First-principles data

According to DFT (PBEsol), CuGaAsCl [No. 9] has a theoretical E_g of 0.25 eV.
According to HSE06@PBE, KTlTeCl6 [No. 129] has a theoretical E_g of 3.01 eV.
At the DFT (PBE) level, ZrSi5C6 [No. 156] (on the lattice of TiSi5C6) shows a theoretical E_g of 1.01 eV.
According to rev-vdW-DF2, In3PAsSb [Imm2] has a theoretical E_g of 0.00 eV.
At the DFT (r2SCAN) level, RuCo [P3m1] (-1% biaxial strain in the (0001) plane) shows a theoretical E_g of 0.00 eV.
At the PBE0@PBE level, a free-standing 2D crystal of WS2 (tungsten disulfide) (+4.5% uniaxial strain along a shortest lattice vector, other dimensions held) shows a theoretical E_g of 2.44 eV.
At the WC level, In5Sb4Bi [No. 160] shows a theoretical E_g of 0.00 eV.
According to DFT (PBE), ordered Ni3Ga0.5Al0.5 [No. 123] has a theoretical E_g of 0.00 eV.